According to r²SCAN-D4//ωB97X-D3(BJ), the gas-phase dissociation Nb(NtBu)Br2 → Nb(NtBu)Br + Br (remark: not checked against measurements) has a ΔE_diss(0 K) of 4.37 eV.

According to ωB97M-V//PBE0-D3(BJ), the gas-phase reaction SnMe3(NHEt) → SnMe3 + NHEt (remark: not checked against measurements) has a BDE at 298 K of 290.7 kJ/mol, a reaction free energy at 298 K and 1 bar of 240 kJ/mol, a reaction free energy at 500 K and 1 bar of 204 kJ/mol and a reaction free energy at 700 K and 1 bar of 168 kJ/mol.

At the r²SCAN+rVV10//rev-vdW-DF2 level, an adlayer of Cp on Sc/Si-terminated ScSi(010) (axes c < a < b) (1.6 nm² cell) (remark: not checked against measurements; at best metastable in rev-vdW-DF2; a forced packing, past saturation) shows a mean formation energy per adsorbate at 6.9 per nm², against CH4(g) and H2(g) of 6.90 eV.

According to r²SCAN, zincblende GaN with 25% Lu cation substitution (stress-free, one quasi-random Ga36Lu12N48 cell) (remark: not checked against measurements) has an a-axis lattice parameter of 4.651 angstrom.